| Crystal | Symmetry | Theory | Result |
|---|---|---|---|
| Ca4 Mg1 Sr1 | P4/mmm | r2SCAN meta-GGA | resistivity at 300 K 15.4 μΩ cm |
| Co1 In1 Ni2 Pd1 | P3m1 | DFT (PBEsol) | transverse speed of sound in a polycrystal 2.009 km/s; elastic Debye temperature 278.7 K |